formula & symmetry & case & method & remark & result \\
\hline
In$_4$N$_3$Sb & Pmm2, #25 & - & r2SCAN & doubtful & density of states N(E) averaged over approximately E$_F$ ± 0.2 eV 0.151 states/eV per atom \\
MoTaW$_2$ & P4/mmm, #123 & - & PW91 & - & density of states N(E) averaged over approximately E$_F$ ± 0.2 eV 0.388 states/eV per atom; average band velocity magnitude at E$_F$ 7.680 10⁵ m/s \\
RuPd$_2$Pt$_3$Si$_3$ & Amm2, #38 & cell parameters taken from RuPd$_2$Ni$_3$Si$_3$ & revTPSS & - & density of states N(E) averaged over approximately E$_F$ ± 0.2 eV 0.419 states/eV per atom \\
CsCl-type MgPd & Pm-3m, #221 & - & PBE & - & density of states N(E) averaged over approximately E$_F$ ± 0.2 eV 0.428 states/eV per atom; intraband plasma frequency ω$_p$ (isotropic average) 7.560 eV; direction-averaged resistivity scaling figure of merit (ρ$_{0λ}$) 8.140 10⁻¹⁶ Ω m² \\